First-principles data

When a nanosheet of PtO2 is calculated with rSCAN, the IP is 7.39 eV.
When Mg2TlCd [F-43m, cubic] is calculated with DFT-PBE, the V/N is 24.5 Å³/atom.
We ran DFT-r2SCAN on LaLuAl2O6 [P-3m1, trigonal] and found that its formation enthalpy is -3.39 eV/atom.
When Nb4AsP3 [Pmm2] (+2% biaxial strain in the (001) plane) is calculated with DFT-r2SCAN, the V/N is 16.7 Å³/atom.
When Au2Ag7Sn3 [Amm2, orthorhombic] is calculated with PET-OMAD-S (machine-learned potential), the formation enthalpy is 0.06 eV/atom.
When ordered W0.75Mo0.25TiSi2 [Pm, monoclinic] is calculated with SevenNet-l3i5 (machine-learned potential), the V/N is 14.5 Å³/atom.
When Cs2TiGe3O9 [P6_3/m, hexagonal] (+1.5% (0001) biaxial strain) is calculated with DFT-PBE, the strain perpendicular to the (0001) plane is -0.722 %.
We ran DFT-PBE on CuPt-ordered InAlP2 [R3m] (-3% biaxial strain in the (0001) plane) and found that its strain perpendicular to the (0001) plane is 1.677 %.
When Ti5SnN6 [C2/m, monoclinic] (+1.5% (001) biaxial strain) is calculated with GFN1-xTB (tight binding), the elastic strain energy is 5.083 meV per atom and the mean in-plane stress (negative in compression) is 4.672 GPa.
We ran DFT-r2SCAN on HgBa2CuO4 [P4/mmm, tetragonal] and found that its lowest optical phonon frequency at Γ (imaginary shown as negative) is 58.44 cm-1.
When NbP [P6_3/mmc, hexagonal] is calculated with DFT (LDA) (remark: doubtful: it includes the strain energy of another functional's geometry), the energy per atom referenced to the I41md structure is 522.1 meV per atom.
When CdMgTe2 [P4/mmm] is calculated with TPSS (remark: doubtful), the electronic density of states near the Fermi level (within about 0.4 eV) is 0.186 states/eV per atom.
When hexagonal LaCl3 [P6_3/m, hexagonal] is calculated with DFT-PBE, the V/N is 27.3 Å³/atom.
When hexagonal BaTiO3 [P6_3/mmc, hexagonal] (uniaxial strain ∥ [1-100]: -2%) is calculated with DFT-PBE, the elastic strain energy is 3.743 meV per atom and the axial stress under uniaxial loading (tensile positive) is -4.476 GPa.
We ran DFT-PBEsol on ordered Ge2.5Si0.5N4 [Pm, monoclinic] and found that its shortest bond length from N to its first coordination sphere is 1.738 Å and its distance from N to its farthest first-shell neighbor is 1.873 Å.
We ran DFT-PBEsol on ordered In0.5Ga0.5N [P3m1, trigonal] and found that its lattice parameter along the a axis is 3.351 Å, its cell length c is 5.493 Å, its mass per unit volume is 6.608 g/cc and its mean nearest-neighbour distance is 1.993 Å.